DFT results

O-deficient orthorhombic Pca2_1 HfO$_{2}$ with uncompensated vacancies on 1.56% of the O sites, (111) film at 0% biaxial strain, Hf32O63 cell, single domain, axis 1 the long one and 3 along the polarization as counted from fluorite
functional: r²SCAN
remark: not checked against measurements
stiffness matrix element C44: 97 GPa
stiffness matrix element C55: 94 GPa
stiffness matrix element C66: 137 GPa

Si-alloyed polar Pca2₁ ZrO$_{2}$ with Si on 6.25% of cation sites, (111) film at -1% biaxial strain, one quasi-random Zr30Si2O64 cell, single domain, axis 1 the long one and 3 along the polarization as counted from fluorite
functional: r2SCAN+rVV10
remark: not checked against measurements
stiffness matrix element C44: 76 GPa
stiffness matrix element C55: 41 GPa
stiffness matrix element C66: 92 GPa

polar orthorhombic (Pca21) Hf0.5Zr0.5O2 with Mg on 6.25% of the cation sites and compensating vacancies on 3.12% of the O sites, (001) film at -2% biaxial strain, one quasi-random Hf15Zr15Mg2O62 cell, single domain, axis 1 the long one and 3 along the polarization as counted from fluorite
functional: PBEsol
remark: not checked against measurements
stiffness matrix element C44: 68 GPa
stiffness matrix element C55: 79 GPa
stiffness matrix element C66: 109 GPa

polar orthorhombic (space group No. 29) HfO$_{2}$ co-substituted with Al (12.5% of cation sites) and Si (6.25% of cation sites) plus compensating O-site vacancies (3.12% of O sites), stress-free, one quasi-random Hf26Al4Si2O62 cell, single domain, axis 1 the long one and 3 along the polarization as counted from fluorite
functional: HSE06
remark: not checked against measurements; the polar phase is strongly distorted
stiffness matrix element C44: 72 GPa
stiffness matrix element C55: 29 GPa
stiffness matrix element C66: 77 GPa

ZrO$_{2}$:Gd (Pca2₁, 6.25% cation-site substitution, 1.56% of O sites vacant for charge balance), (111) film at 0% biaxial strain, one quasi-random Zr30Gd2O63 cell, single domain, axis 1 the long one and 3 along the polarization as counted from fluorite
functional: PBEsol
remark: not checked against measurements
stiffness matrix element C44: 70 GPa
stiffness matrix element C55: 72 GPa
stiffness matrix element C66: 105 GPa

Hf$_{0.5}$Zr$_{0.5}$O$_{2}$:Sc (Pca2₁, 6.25% cation-site substitution, 1.56% of O sites vacant for charge balance), (111) film at 0% biaxial strain, one quasi-random Hf15Zr15Sc2O63 cell, single domain, axis 1 the long one and 3 along the polarization as counted from fluorite
functional: r2SCAN+rVV10
remark: not checked against measurements
stiffness matrix element C44: 86 GPa
stiffness matrix element C55: 86 GPa
stiffness matrix element C66: 122 GPa

HfO$_{2}$:Sr (Pca2₁, 3.12% cation-site substitution, 1.56% of O sites vacant for charge balance), (111) film at -2% biaxial strain, one quasi-random Hf31SrO63 cell, single domain, axis 1 the long one and 3 along the polarization as counted from fluorite
functional: LDA
remark: not checked against measurements
stiffness matrix element C44: 95 GPa
stiffness matrix element C55: 101 GPa
stiffness matrix element C66: 136 GPa

HfO$_{2}$:Ba (Pca2₁, 3.12% cation-site substitution, 1.56% of O sites vacant for charge balance), (111) film at -3% biaxial strain, one quasi-random Hf31BaO63 cell, single domain, axis 1 the long one and 3 along the polarization as counted from fluorite
functional: LDA
remark: not checked against measurements
stiffness matrix element C44: 96 GPa
stiffness matrix element C55: 106 GPa
stiffness matrix element C66: 139 GPa

Pca2₁ ZrO$_{2}$, (111) film at -1% biaxial strain, single domain, axis 1 the long one and 3 along the polarization as counted from fluorite
functional: r²SCAN
remark: not checked against measurements
stiffness matrix element C44: 88 GPa
stiffness matrix element C55: 91 GPa
stiffness matrix element C66: 128 GPa

ZrO$_{2}$:In (Pca2₁, 12.5% cation-site substitution, 3.12% of O sites vacant for charge balance), stress-free, one quasi-random Zr28In4O62 cell, single domain, axis 1 the long one and 3 along the polarization as counted from fluorite
functional: HSE06
remark: not checked against measurements
stiffness matrix element C44: 76 GPa
stiffness matrix element C55: 52 GPa
stiffness matrix element C66: 91 GPa

Pca2₁ HfO$_{2}$, (111) film at 0% biaxial strain, single domain, axis 1 the long one and 3 along the polarization as counted from fluorite
functional: r2SCAN+rVV10
remark: not checked against measurements
stiffness matrix element C44: 99 GPa
stiffness matrix element C55: 100 GPa
stiffness matrix element C66: 143 GPa

polar orthorhombic (Pca21) Hf0.5Zr0.5O2, (011) film at +3% biaxial strain, one quasi-random Hf16Zr16O64 cell, single domain, axis 1 the long one and 3 along the polarization as counted from fluorite
functional: r²SCAN
remark: not checked against measurements
stiffness matrix element C44: 83 GPa
stiffness matrix element C55: 40 GPa
stiffness matrix element C66: 97 GPa

ZrO$_{2}$:Ga (Pca2₁, 6.25% cation-site substitution, 1.56% of O sites vacant for charge balance), stress-free, one quasi-random Zr30Ga2O63 cell, single domain, axis 1 the long one and 3 along the polarization as counted from fluorite
functional: PBEsol
remark: not checked against measurements
stiffness matrix element C44: 65 GPa
stiffness matrix element C55: 57 GPa
stiffness matrix element C66: 94 GPa

polar orthorhombic (space group No. 29) Hf$_{0.5}$Zr$_{0.5}$O$_{2}$ co-substituted with Y (3.12% of cation sites) and Gd (3.12% of cation sites) plus compensating O-site vacancies (1.56% of O sites), stress-free, one quasi-random Hf15Zr15YGdO63 cell, single domain, axis 1 the long one and 3 along the polarization as counted from fluorite
functional: HSE06
remark: not checked against measurements
stiffness matrix element C44: 88 GPa
stiffness matrix element C55: 76 GPa
stiffness matrix element C66: 113 GPa

polar o-Hf$_{0.5}$Zr$_{0.5}$O$_{2}$ co-doped on the cation sublattice with Ca (6.25%) and Nb (12.5%), stress-free, one quasi-random Hf13Zr13Nb4Ca2O64 cell, single domain, axis 1 the long one and 3 along the polarization as counted from fluorite
functional: r²SCAN
remark: not checked against measurements
stiffness matrix element C44: 81 GPa
stiffness matrix element C55: 77 GPa
stiffness matrix element C66: 117 GPa

Hf$_{0.5}$Zr$_{0.5}$O$_{2}$:Y (Pca2₁, 6.25% cation-site substitution, 1.56% of O sites vacant for charge balance), (111) film at +1% biaxial strain, one quasi-random Hf15Zr15Y2O63 cell, single domain, axis 1 the long one and 3 along the polarization as counted from fluorite
functional: r²SCAN
remark: not checked against measurements
stiffness matrix element C44: 82 GPa
stiffness matrix element C55: 67 GPa
stiffness matrix element C66: 106 GPa